Calculated properties

Calculations on gaseous Te(tBu) (name: (tert-butyl)tellurium) with binary-encounter-Bethe (BEB) theory on Hartree-Fock orbitals with an ωB97M-V threshold (remark: this method missed its lab check) yield a peak electron-impact total ionization cross section (TICS) of 15.9 Å².
With PBEsol on HSE06 geometries, we obtain for a Ga dangling bond (backed by two As and one O) with Si in place of the Ga (charge 0; 0.2 Å into the In0.5Ga0.5As from the interface; nearest its centre are Si at 0.0 Å, O at 1.7 Å and As at 2.5 Å) in a stack of Al2O3-covered, cation-terminated In0.5Ga0.5As(001) (remark: atoms' shifts narrowly missed their lab check; one small model of the interface; the alloy is an ordered stand-in) a defect-induced initial-state O 1s binding-energy shift averaged over 2 atoms 3.7 Å from the defect center of 0.10 eV, an initial-state In 3d binding energy shift due to the defect, for a single atom 3.8 Å from the defect centre of 0.22 eV, an initial-state Al 2p binding energy shift due to the defect, for a single atom 3.9 Å from the defect centre of 0.05 eV, an initial-state In 3d binding energy shift due to the defect, for a single atom 4.0 Å from the defect centre of 0.01 eV, an initial-state O 1s binding energy shift due to the defect, for a single atom 4.2 Å from the defect centre of 0.02 eV and an initial-state Ga 2p binding energy shift due to the defect, for a single atom 4.2 Å from the defect centre of -0.01 eV.
Calculations on a Ga atom (bonded to 4 O; 2.58 Å from the defect) at interstitial H (charge +1; as a hydroxyl; nearest metals Zn at 2.4 Å, Ga at 2.6 Å, Zn at 2.6 Å, Zn at 2.7 Å and In at 2.8 Å) in amorphous phase of In-Ga-Zn-O with 5:1:6 cation stoichiometry with r²SCAN (remark: such values missed their lab check; a learned potential made the glass; the sign means little, as η is near 1) yield a ⁷¹Ga quadrupolar coupling constant C_Q of -9.8 MHz and an EFG tensor asymmetry of 0.96.
Calculations on the reactant complex of the gas-phase ligand exchange HfH2(CH3O)2 + BH3 → HfH3(CH3O) + BH2OCH3 (singlet) with ωB97X-D3(BJ) yield an entropy difference ΔS vs. free reactants (298 K, 1 bar) of -156.4 J/(mol K), a length of the additional Hf-B bond between the two reactants of 2.33 Å, a MBO of the extra Hf–B bond between the two reactants of 0.49, a length of the additional Hf-H bond between the two reactants of 2.19 Å, a MBO of the extra Hf–H bond between the two reactants of 0.22 and a length of the additional H-B bond between the two reactants of 1.24 Å.